amorphous InGaZnO4 of low density (4.75 g/cm³), In atom (bonded to 4 O; 3.34 Å from the defect) at an O vacancy holding one H (charge +1; as H on metal; the missing O was bonded to 1 In, 1 Ga and 2 Zn; nearest metals Zn at 1.7 Å, Zn at 1.9 Å, Ga at 2.2 Å, In at 2.5 Å and Zn at 3.1 Å) by LAK on r2SCAN geometries (remark: such values missed their lab check, which had only other elements; a learned potential made the glass) → ¹¹⁵In nuclear quadrupole coupling constant (C_Q) -395 MHz
gaseous Mo(OAc)3⁻, quintet, anion of: tris(acetato)molybdenum by r2SCAN-D4//ωB97X-D3(BJ) → ΔE_elec(triplet − quintet) 0.56 eV
gaseous BMe2(OH)⁺, doublet, cation of: hydroxydimethylborane by ωB97X-D3(BJ) → length of the shortest bond between central B and ligand C 1.632 Å, maximum centre-to-ligand B–C distance 1.672 Å, B–O distance 1.293 Å, C–B–C angle 104 deg, smallest angle between B–C and B–O bonds at the same B atom 122 deg, widest C–B–O angle 133 deg
4H-SiC [P63mc], P on C's site next to interstitial O, 4H polytype, charge -1, on the C site with 4 Si at 1.89 Å, atom: O with 3 Si at 1.65 to 1.73 Å, part of the defect by PBEsol ΔSCF on r2SCAN geometries (remark: such values missed their lab check) → O 1s core-level shift with respect to O_C in the +2 charge state -4.41 eV
Pca2₁ Hf₀.₅Zr₀.₅O₂ with 6.25% Gd on cation sites, compensated by vacancies on 1.56% of O sites, (111) film at +3% biaxial strain, one quasi-random Hf15Zr15Gd2O63 cell by r2SCAN+rVV10 (remark: not checked against measurements) → mean static relative permittivity at constant strain 30.0, ε_⊥ (static, normal to the film plane, fixed strain) 28.6, mean optical dielectric constant 4.81, ε_11^S (static, a = long axis) 21.8, clamped static relative permittivity along b 30.6, static dielectric constant along the polar c axis at fixed strain 37.7
rock salt lutetium monosulfide by PBEsol + Boltzmann transport with electron-phonon scattering (remark: the same calculation in r2SCAN missed its lab check) → electron-phonon resistivity ρ_e-ph at T = 295 K 19.2 μΩ-cm, EMFP at 295 K (ρλ product / phonon-limited resistivity) 4.75 nm
diamond (carbon), interstitial iron (Feᵢ), charge -2 by HSE06 hybrid DFT (remark: from a small supercell, whose images affect the defect strongly) → on-site force constant of Fe along the softest direction 40.8 eV/Å², middle eigenvalue of the on-site force-constant matrix of Fe 59.2 eV/Å², on-site IFC of Fe (stiffest axis) 85.1 eV/Å²
a free-standing (101) film of 5 cation layers cut from tetragonal (P42/nmc) Hf0.5Zr0.5O2, indexed on a 3.6 × 3.6 × 5.2 Å cell, Hf and Zr in alternate planes, with 3 NH3 taken up on each face per 45 Å² cell by one-shot HSE06 on r2SCAN+rVV10 orbitals and geometries (remark: not checked against measurements; it may have no barrier to the lower form; some molecules are loosely bound and turn easily; sensitive to the arrangement of H; only metastable; the k-mesh can miss a band edge) → surface ionization potential on the side where the vacuum level lies higher 5.62 eV, ionization potential (IP) at the face with the lower vacuum level 5.25 eV, higher-vacuum-level-side electron affinity 1.04 eV, electron affinity of the surface with the lower vacuum level 0.68 eV, theoretical bandgap energy (counting any surface states) 4.58 eV